Computed values

MgZn3Se4 (space group P-43m, No. 215), P_{Mg}, alloy with an ordered atomic arrangement by DD-RSH-CAM → luminescence band width at 300 K for capture of a hole by the defect with charge 0 0.56 eV
Zn4SeS3 (space group P-43m), C on S's site, an ordered alloy by HSE06 → luminescence band width at 300 K for capture of a hole by the defect with charge -2 0.42 eV
Al7BN8 (space group Cm, No. 8), Li_{B}, alloy with an ordered atomic arrangement by HSE06 → free-to-bound emission linewidth at 300 K (electron capture in charge state -1) 0.63 eV
zircon-type hafnium silicate, Bi_{Si} by DD-RSH-CAM (remark: this method missed its lab check on levels) → free-to-bound emission linewidth at 300 K (electron capture in charge state 0) 0.76 eV
trigonal lithium niobate, niobium-site vanadium by HSE06 (remark: this method missed its lab check on levels) → luminescence band width at 300 K for capture of a hole by the defect with charge -1 0.81 eV
InAlP2 (space group P-4m2, No. 115), Mn_{In} by HSE06 (remark: this method missed its lab check on levels) → free-to-bound emission linewidth at 300 K (electron capture in charge state 0) 0.27 eV
tetragonal zinc orthostannate (space group No. 91), K atom occupying a Zn lattice site, Wyckoff position 4c, coordinated by 4 O at an average distance of 1.99 Å by DD-RSH-CAM (remark: a lower state may be missing; a charge may not be stable; this method missed its lab check on levels) → free-to-bound emission linewidth at 300 K (electron capture in charge state 0) 0.68 eV
YAG (Y3Al5O12) (space group Ia-3d), Rh on Al's site, on the 16a site with 6 O neighbours at a mean 1.92 Å by HSE06 → free-to-bound emission linewidth at 300 K (electron capture in charge state +1) 0.65 eV